Calculated properties

otherwise Cl-passivated Si(001)-2×1 surface, reaction InCl3(g) → InCl2* + Cl* (dissociative adsorption) at the two atoms of one dimer (bare Si and bare Si), 2.36 nm² cell / HSE06-D3(BJ)//r²SCAN+rVV10 (remark: not checked against measurements) / reaction energy (from the separated reactants to the product): -3.07 eV
Ge(111), with one H on each top Ge atom, etch step (*Ge)GeBr3 + Br(g) → *Ge• + GeBr4(g) (Br• breaking the last Ge-Ge back bond; once the site has reacted with 2 HBr), 1.25 nm² cell / RPBE//r²SCAN+rVV10 (remark: not checked against measurements; its electronic state is in doubt; without the halogen atom's spin-orbit coupling) / reaction energy (from the separated reactants to the adsorbed products, before desorption): -2.01 eV
SiH2I2(ad) → SiH2I(ad) + I(ad) on Co/Si-terminated CoSi(100) precovered with 8.5 × 10¹⁴ Cl atoms/cm², 1.17 nm² cell / r²SCAN+rVV10//rev-vdW-DF2 (remark: not checked against measurements; the surface itself rearranges; it may split as it lands; the layer rearranges into a higher form than its reference, and a lower one may exist; the slab's lower magnetic state isn't used) / reaction energy (each species adsorbed separately): 1.08 eV
hydroxylated monoclinic HfO2(-111), with 2.3 terminal OH and 2.3 bridging OH per nm², reaction O-H* + GeF4 → O-GeF3* + HF (first ligand exchange), 1.31 nm² cell / r²SCAN+rVV10 (remark: not checked against measurements) / reaction energy (from the separated reactants to the separated products): -1.91 eV / reaction energy (from the separated reactants to the adsorbed products, before desorption): -2.70 eV / desorption energy of the gaseous product: 0.79 eV
(001)-(2×1) surface of Ge, clean away from the reaction site, reaction H* + H* → H2(g) (recombinative desorption) at facing atoms of two dimer rows (Ge-H and Sn-H), 2.56 nm² cell / RPBE//r²SCAN+rVV10 (remark: not checked against measurements) / reaction energy (to the separated products): -0.01 eV / reaction energy (to the adsorbed products, before desorption): 0.07 eV / desorption energy of the gaseous product: -0.08 eV
reaction CO* → C* + O* on Si-terminated NiSi2(111) precovered with 15.6 Si per nm², 1.15 nm² cell / optB88-vdW//rev-vdW-DF2 (remark: not checked against measurements; the surface itself rearranges; an adsorbed state may be short-lived) / reaction energy (each species adsorbed separately): -0.47 eV
reaction Al(C2H5)* → Al* + C2H5* on Al/Cu-terminated θ-CuAl2(101) / optB88-vdW//rev-vdW-DF2 (remark: this method puts whole depositions too far uphill) / reaction energy (each species adsorbed separately): 0.07 eV
the reaction RhO(acac)* → Rh(acac)* + O* on Rh(100), acac: acetylacetonate / r²SCAN+rVV10//rev-vdW-DF2 (remark: this method puts whole depositions too far uphill) / reaction energy (each species adsorbed separately): 0.09 eV
Al(CH3)2_ads + CuI_ads → Al(CH3)2I_ads + Cu_ads on mixed Al/Cu-terminated η2-CuAl(001) (b < c < a) / RPBE//rev-vdW-DF2 (remark: this method puts whole depositions too far uphill) / reaction energy (each species adsorbed separately): 0.27 eV
elementary step CCC* → C2* + C* on CoSi2(110) with mixed Co/Si termination / optB88-vdW//rev-vdW-DF2 (remark: not checked against measurements) / reaction energy (each species adsorbed separately): 0.49 eV
GeSe in the amorphous state, reaction Ge-Ge + NH3 → Ge-NH2 + H-Ge of one molecule with one Ge-Ge bond, at one 2.5 Å bond picked for a low transition state and for a low product, with the attacked Ge bonded to 3 Se and 1 Ge, and the leaving Ge to 4 Ge at angles of 82°, 107° and 112° to the bond / r²SCAN on r²SCAN+rVV10 geometries (remark: the same calculation in r2SCAN+rVV10 missed its lab check on reaction energies; a learned potential made the glass) / reaction energy (from the free gas and the empty glass, negative if favourable): 0.61 eV
dissociation of adsorbed Al(CH3CH(CH2)CH3)3Cl into adsorbed Al(CH3CH(CH2)CH3)3 and Cl on Al-terminated NiAl(100) / optB88-vdW//rev-vdW-DF2 (remark: this method puts whole depositions too far uphill) / reaction energy (each species adsorbed separately): -0.28 eV
surface dissociation step SiCl3F* + * → SiCl3* + F* on Si/Ti-terminated Ti5Si3(0001) / RPBE//rev-vdW-DF2 (remark: not checked against measurements; the program warned about an electronic state) / reaction energy (each species adsorbed separately): -1.53 eV
the reaction Ir(MeCp)(chd)* + O* → Ir(cyclo[C(CH2)CHCHCHCH])(chd)* + OH* on Ir(100), chd: 1,3-cyclohexadiene / optB88-vdW//rev-vdW-DF2 (remark: this method puts whole depositions too far uphill; an adsorbate's ring lies on the surface, and has nearly left its metal) / reaction energy (each species adsorbed separately): -1.33 eV
CCHCHCHCCHCHC* + O* → CCHCHCCCHCHC* + OH* step on the (111) surface of Pt / rev-vdW-DF2 (remark: not checked against measurements) / reaction energy (each species adsorbed separately): 0.04 eV
hydrogen loss from adsorbed MoO(OH)Br2 (MoO(OH)Br2* → MoO2Br2* + H*) on the Mo/Si-terminated (110) slab of tetragonal MoSi2 / optB88-vdW//rev-vdW-DF2 (remark: this method puts whole depositions too far uphill) / reaction energy (each species adsorbed separately): -0.04 eV
(000-1)-oriented 4H-SiC with its surface capped by H atoms, reaction Cl(g) + H* → HCl(g) (abstraction by a radical) at a surface C atom, 0.98 nm² cell / HSE06-D3(BJ)//r²SCAN+rVV10 (remark: not checked against measurements) / reaction energy (from the separated reactants to the separated products): -0.10 eV
fluorinated m-ZrO2(-111), F areal density 18.0 × 10¹⁴ cm⁻², ligand transfer F* + CCl4 → Cl* + CFCl3, which hands Cl to a top Zr atom (originally bonded to 5 F and 3 O), 1.33 nm² cell / ωB97M-V//r²SCAN+rVV10 (remark: not checked against measurements; the starting site has a lower form; the surface is metastable, as it has a lower form) / reaction energy (from the separated reactants to the separated products, in the surface's lowest form found): 0.18 eV
α-cristobalite SiO2(101) with a single-silanol surface concentration of 4.9 × 10¹⁴ cm⁻², reaction O-GaMe2* + Me2NNH2 → O-GaMe(NHNMe2)* + CH4 (co-reactant's ligand exchange; following O-H* + GaMe3 → O-GaMe2* + CH4; the grafted Ga is bonded to one O and one OH of the surface), 1.63 nm² cell / rev-vdW-DF2//r²SCAN+rVV10 (remark: not checked against measurements) / reaction energy (from the separated reactants to the separated products): -0.65 eV / reaction energy (from the separated reactants to the separated products, at the best site found): -0.92 eV / reaction energy (from the separated reactants to the adsorbed products, before desorption): -0.79 eV / desorption energy of the gaseous product: 0.14 eV
H-covered Si(110), reaction H* + H* → H2(g) (recombinative desorption) at two top atoms that face each other across a trough (Ge-H and Ge-H), 1.25 nm² cell / RPBE//r²SCAN+rVV10 (remark: not checked against measurements) / reaction energy (to the separated products): 1.42 eV / reaction energy (to the adsorbed products, before desorption): 1.42 eV / desorption energy of the gaseous product: -0.01 eV
the reaction NH3* + O* → NH2* + OH* on Al/Ru-terminated RuAl(110) / rev-vdW-DF2 (remark: not checked against measurements) / reaction energy (each species adsorbed separately): 0.40 eV
CH3CH2I(ads) → C2H5(ads) + I(ads) on Mo(110) at a CH2CHCHCH2 precoverage of 1.8 nm⁻², 1.12 nm² cell / r²SCAN+rVV10//rev-vdW-DF2 (remark: not checked against measurements; the layer has a lower arrangement that the search missed) / reaction energy (each species adsorbed separately): -2.37 eV
clean (111)B surface of InAs with 2×2 reconstruction, reaction Al(CH3)3(g) → Al(CH3)2* + CH3* (dissociative adsorption) at two atoms of one trimer (bare As and bare As), 1.92 nm² cell / RPBE//r²SCAN+rVV10 (remark: not checked against measurements; other bonds change too) / reaction energy (from the separated reactants to the product): 1.22 eV
the reaction CHCHCHCH* → CHCHCCH* + H* on Hf/N-terminated HfN(100) / RPBE//rev-vdW-DF2 (remark: not checked against measurements) / reaction energy (each species adsorbed separately): 0.38 eV
β-Si3N4(0001) with OH and NH coverages of 6.0 and 6.0 nm⁻², etch step (*N)2SiF2 + HCl(g) → (*N)SiClF2 + *NH (HCl breaking the Si-N back bond; once the site has reacted with 1 HF; the site also has a dative bond to *NH2), 1.50 nm² cell / HSE06-D3(BJ)//r²SCAN+rVV10 (remark: not checked against measurements; other bonds change too; the surface is metastable, as it has a lower form) / reaction energy (from the separated reactants to the product, at the best site found): -1.12 eV
reaction TiI4* + Si* → TiI3* + SiI* on Si/Ti-terminated C54-TiSi2(131) (axes a < b < c) / optB88-vdW//rev-vdW-DF2 (remark: this method puts whole depositions too far uphill) / reaction energy (each species adsorbed separately): -0.11 eV
the reaction CH3CH2OH* → CH2CH2OH* + H* on Ru(0001) precovered with 5.9 CH3 per nm², 1.02 nm² cell / rev-vdW-DF2 (remark: not checked against measurements) / reaction energy (each species adsorbed separately): -0.20 eV
Si4O5N2 in the amorphous state, reaction Si-N + HBr → Si-Br + H-N of one molecule with one Si-N bond, at one 1.75 Å bond picked for a low product, with the attacked Si bonded to 2 O and 2 N, and the leaving N to 3 Si at angles of 88° and 137° to the bond / rev-vdW-DF2 on r²SCAN+rVV10 geometries (remark: the same calculation in r2SCAN+rVV10 missed its lab check on reaction energies; a learned potential made the glass) / reaction energy (from the free gas and the empty glass, negative if favourable): -1.46 eV
dissociation of adsorbed Ta(CH3O)4(NH3) to adsorbed Ta(CH3O)3(NH3) and CH3O on N-terminated ε-TaN(10-11) / RPBE//rev-vdW-DF2 (remark: this method puts whole depositions too far uphill) / reaction energy (each species adsorbed separately): -0.23 eV
reaction Si3H8* → SiH3SiH2SiH2* + H* on Si-terminated PtSi(011) (axes b < a < c) precovered with 3.8 CH3 per nm², 1.58 nm² cell / rev-vdW-DF2 (remark: not checked against measurements) / reaction energy (each species adsorbed separately): -1.33 eV
SiH3–Cl bond-breaking step SiH3Cl* → SiH3* + Cl* on Si-terminated NbSi2(10-12) with 7.8 CH3 nm⁻² preadsorbed, 1.53 nm² cell / rev-vdW-DF2 (remark: not checked against measurements; the surface itself rearranges; the layer rearranges into a higher form than its reference, and a lower one may exist; may include a further rebuilding of the surface) / reaction energy (each species adsorbed separately): -0.51 eV
hydrogenated amorphous silicon carbide (SiC:H) with 42% H (modelled as Si40C44H60), reaction Si-H + HBr → Si-Br + H2 of one molecule with one Si-H bond, at one 1.48 Å bond picked as typical, with the attacked Si bonded to 1 H, 1 C and 2 Si, and the leaving H to 1 Si / rev-vdW-DF2 on r²SCAN+rVV10 geometries (remark: the same calculation in r2SCAN+rVV10 missed its lab check on reaction energies; the glass is a bond-switching model; includes a lasting rearrangement of the glass) / reaction energy (from the free gas and the empty glass, with the by-product removed to the gas, negative if favourable): -0.01 eV